Computed values

- bcc tungsten: PW91 density of states N(E) averaged over approximately EF ± 0.4 eV 0.480 states/eV per atom